Calculated properties

LaMoN3 (Pmc21), +1.6% uniaxial strain along [010], other dimensions held by DFT (r2SCAN) (remark: without LO-TO splitting) => highest optical phonon frequency at Γ 923 1/cm
Al2Ga4Sb3P3 (P3m1) by PET-OMAD-S (machine-learned potential) (remark: without LO-TO splitting) => highest optical phonon frequency at Γ 412 1/cm
Sn5S2Se3 (R-3m) by PET-OMAD-S (machine-learned potential) (remark: without LO-TO splitting) => highest optical phonon frequency at Γ 209 1/cm
Sn6AuNi5 (R-3) by DFT (PBEsol) (remark: without LO-TO splitting) => highest optical phonon frequency at Γ 258 1/cm